Simulation summary

Ti2CuAl3 (space group R-3m), +2.25% biaxial strain in the (11-20) plane, other dimensions held by DFT (LDA) -> magnetization M 0.0 μB per atom
Mg2Cd5Se2Te5 (space group #160) by DFT-PBEsol -> electron effective mass 0.08 m_0